Formula & Symmetry & Functional & Formation energy [eV/atom] & experiment \\
\hline
trizinc tellurate & R$\bar{3}$, No. 148 & hybrid DFT (HSE06) & -1.33 & - \\
2H-WSeS & P63mc & r2SCAN+rVV10 & -0.76 & - \\
Rb$_{2}$Pb$_{2}$O$_{3}$ & I2$_{1}$3, No. 199 & hybrid DFT (HSE06) & -1.20 & - \\
Sr2Ca4SnGeS8 & Cm & r2SCAN+rVV10 & -1.95 & - \\
CaWN$_{2}$ & R3m, No. 160 & DFT (r2SCAN) & -1.03 & - \\
GeTeO$_{5}$ & C2/c, No. 15 & DFT (r2SCAN) & -1.28 & - \\
Pb$_{3}$HfSn$_{2}$O$_{9}$ & P$\bar{3}$, No. 147 & r2SCAN+rVV10 & -2.01 & - \\
θ-CuAl2 & I4/mcm & DFT (LDA) & -0.19 & formation enthalpy = -40.2 kJ/mol, or -0.139 eV/atom (θ) \\
Ti$_{3}$CdC$_{2}$ & R3m, No. 160 & DFT (r2SCAN) & -0.77 & - \\
Na2BaCd4 & I4/mmm & DFT (r2SCAN) & -0.23 & - \\
Na$_{3}$SnBi$_{2}$ & Imma, No. 74 & r2SCAN+rVV10 & -0.34 & - \\
Ba3Bi2TeO9 & P-3c1 & DFT (r2SCAN) & -2.10 & - \\
CsMnO$_{2}$ & Pbca, No. 61 & r2SCAN+U & -1.80 & - \\
CuZn$_{2}$Au$_{3}$Si$_{2}$Te$_{8}$ & P$\bar{4}$, No. 81 & hybrid DFT (HSE06) & -0.23 & - \\
Rb$_{2}$HgZn$_{2}$GeTe$_{6}$ & C2/c, No. 15 & DFT (r2SCAN) & -0.61 & - \\
HgAsP$_{3}$ & P3m1, No. 156 & r2SCAN+rVV10 & 0.07 & - \\
K$_{5}$InS$_{4}$ & Pbca, No. 61 & r2SCAN+rVV10 & -1.24 & - \\
TiNb$_{4}$ & I4/m, No. 87 & DFT (r2SCAN) & 0.02 & - \\
Ba$_{3}$Nb$_{3}$O$_{6}$(BO$_{3}$)$_{2}$ & P$\bar{6}$2m, No. 189 & DFT (r2SCAN) & -2.95 & - \\
GeSbS & Pnna, No. 52 & HSE06+D3 & -0.16 & - \\
AlSi3C3N & P3m1 & PBE0 & -0.56 & - \\
LiAu$_{5}$Si & P4/mmm, No. 123 & DFT (r2SCAN) & -0.21 & - \\
Be2AlPN4 & Pc & hybrid DFT (HSE06) & -1.21 & - \\
MgZr$_{2}$Te$_{3}$ & R3m, No. 160 & DFT (r2SCAN) & -0.94 & - \\